HSE06 run on orthorhombic ZrTiMo₂Si₄ (#25), Hf atom occupying a Zr lattice site (Hf_Zr), substitution level 1/4 finished: mean density of states in a window of roughly ±0.4 eV centred on EF = 0.394 states/eV per atom
PBEsol run on RuCu3Al6 (P3m1), Fe substituting for Al (site 3 of 6), 1 in 24 finished: mean density of states in a window of roughly ±0.4 eV centred on EF = 0.281 states/eV per atom, spin polarization around the Fermi energy = -8.37 %, total spin moment per cell = 3.119 μ_B, maximum local spin moment = 2.748 μ_B
HSE06 run on güggenite (MgCu₂O₃), As atom occupying an O lattice site (As_O) (4-fold site), substitution level 1/24 finished: mean density of states in a window of roughly ±0.4 eV centred on EF = 0.196 states/eV per atom
PBEsol run on tetragonal Sr₂CaBN₃ (#123), (110) face, 7.8 Å thick film finished: calculated bandgap = 1.09 eV
LDA run on Y2ScAu (Imm2), (010) surface, 12.7 Å film (remark: doubtful: it includes the strain energy of another functional's geometry) finished: surface energy per unit area = 1.14 J m⁻²
PBEsol run on Cu3Au-type PdCu₃, Au atom occupying a Cu lattice site (Au_Cu), 8.33% Au-doped finished: mean density of states in a window of roughly ±0.4 eV centred on EF = 0.378 states/eV per atom
optB88-vdW run on monoclinic Bi₃Sb₂S (#12) finished: mean density of states in a window of roughly ±0.4 eV centred on EF = 0.486 states/eV per atom
PBEsol run on Li₂NiO₂, (0001)-oriented film, ~10 Å thick, outermost Li replaced by Ag finished: mean density of states in a window of roughly ±0.2 eV centred on EF = 0.545 states/eV per atom, spin polarization around the Fermi energy = 53.05 %, maximum local spin moment = 1.226 μ_B
PBEsol run on monoclinic Cd₃Zn₃TeS₃Se₂ (#8), neutral Se interstitial (Seᵢ), 36-atom supercell, referenced to the pure elements finished: formation enthalpy = 1.58 eV
r2SCAN+D3(BJ) run on β-indium monoselenide, Mn atom occupying an In lattice site (Mn_In), substitution level 1/16 finished: length of lattice vector a = 4.032 angstrom, c-axis length = 16.78 angstrom, mean dopant–neighbour distance over the 4 closest atoms = 2.558 angstrom, volume change per atom = -0.892 %
MACE-MPA-0 (machine-learned potential) run on Ag3Au3O4 (R-3m) finished: compression modulus = 45 GPa
PET-MAD-S 1.6 (machine-learned potential) run on HfTi2Ga2 (P4/mbm), (100) surface, 10.8 Å film finished: surface energy per unit area = 2.24 J m⁻²
PET-OMat-S (machine-learned potential) run on monoclinic Ti₃RhCo₅Ir₃ (#10) finished: polycrystalline shear modulus in the Voigt-Reuss-Hill approximation = 121.5 GPa, VRH Young's modulus = 306.7 GPa, highest Γ-point phonon frequency of the simulation cell = 272.5 cm^-1, mixing energy relative to Ti₃RhCo₈ and Ti₃RhIr₈ in the P2/m structure = -13.99 meV atom⁻¹, Poisson's ratio νH in the Hill approximation = 0.263, longitudinal wave velocity of the polycrystalline aggregate = 5.598 km s⁻¹
PBEsol run on Zr2Co2Sn, (100) film, about 11 Å thick (on the ordered crystal's own axes), with Mn for the outermost Co finished: mean nearest-neighbour distance = 2.606 angstrom, thickness d from the bottommost to the topmost atom = 9.504 angstrom, shortest interatomic distance between a substituted site and the remainder of the film = 2.689 angstrom
rev-vdW-DF2 run on trigonal SrSn₂ (#164) finished: calculated energy separation between the highest filled and lowest empty states = 0.000 eV
r2SCAN+D3(BJ)-ATM run on triclinic ordered Mg₂In₂.₅Ga₀.₅ (#2), (001) face, 13.5 Å thick film (remark: doubtful) finished: mean density of states in a window of roughly ±0.2 eV centred on EF = 0.356 states/eV per atom
r²SCAN run on In2AlP3 (Cmc21), (110) surface, 8.0 Å film finished: ionization potential (IP) = 5.77 eV
PBEsol run on Ag5Al3 (C2/m) finished: mean atomic volume = 16.1 A^3/atom
r²SCAN run on orthorhombic AgRhF₄ (#65) finished: calculated widest DOS gap near the Fermi level EF = 1.135 eV, calculated energy separation between the highest filled and lowest empty states = 1.135 eV
PET-OMat-S (machine-learned potential) run on TiMn3Co4 (Im-3m) finished: compression modulus = 175 GPa
HSE06 run on hexagonal TiAuAl (#194), (112̄0) face, 4.4 Å thick film (remark: doubtful: it includes the strain energy of another functional's geometry) finished: surface energy per unit area = 1.63 J m⁻²
r²SCAN run on hexagonal barium disilicide (BaSi₂) (#191), Zn atom occupying a Si lattice site (Zn_Si), substitution level 1/24 finished: length of lattice vector a = 4.112 angstrom, c-axis length = 5.162 angstrom, mean dopant–neighbour distance over the 3 closest atoms = 2.391 angstrom, volume change per atom = 0.708 %
r²SCAN run on triclinic ScAlGa₂Nb₄O₁₆ (#1) finished: ρ = 5.400 g/cm³, mean nearest-neighbour distance = 1.917 angstrom, length of lattice vector a = 4.647 angstrom, unit-cell parameter b = 5.585 angstrom, c-axis length = 9.942 angstrom, mean interatomic distance between scandium and its 6 nearest neighbouring atoms = 2.096 angstrom
HSE06 run on KNaNbOF5 (P4/nmm), (100) surface, 11.9 Å film finished: calculated bandgap = 6.05 eV
PET-OMat-S (machine-learned potential) run on monoclinic Ti₃V₂N₄ (#12) finished: min. optical phonon freq. at Γ (imag. as negative) = 153.8 cm^-1
MACE-MPA-0 (machine-learned potential) run on AgAuCdO4 (P-1) finished: compression modulus = 94 GPa
r²SCAN run on orthorhombic Hf₅Ga (#65), (010) face, 13.1 Å thick film finished: electron work function = 4.13 eV
GAM run on orthorhombic CaVO₃, Bi atom occupying a Ca lattice site (Bi_Ca), substitution level 1/8 (remark: doubtful: the cells may be in different spin or electronic states, so their differences needn't come from the stated change) finished: total spin moment per cell = 8.999 μ_B
PBEsol run on Sc3In2GaN6 (Pm), Cd substituting for Sc (site 3 of 3), 1 in 12 (remark: doubtful: it relaxed to a cell whose proportions differ from the given one's by over 8%) finished: total spin moment per cell = 0.093 μ_B, maximum local spin moment = 0.014 μ_B
PET-OMAD-S (machine-learned potential) run on Sc3AsS2 (C2/m) finished: compression modulus = 99 GPa
SevenNet-l3i5 (machine-learned potential) run on tetragonal WPt₆In (#123), neutral In antisite on the Pt site (In_Pt) (next to 4 In and 8 Pt), 32-atom supercell, referenced to the pure elements finished: formation enthalpy = 0.47 eV
PET-OMat-S (machine-learned potential) run on orthorhombic Co₂Rh₃NiAl₆ (#71) finished: polycrystalline shear modulus in the Voigt-Reuss-Hill approximation = 55.90 GPa, VRH Young's modulus = 151.7 GPa, highest Γ-point phonon frequency of the simulation cell = 357.3 cm^-1, mixing energy relative to Rh₅NiAl₆ and Co₅NiAl₆ in the Immm structure = 18.83 meV atom⁻¹, Poisson's ratio νH in the Hill approximation = 0.357, longitudinal wave velocity of the polycrystalline aggregate = 5.978 km s⁻¹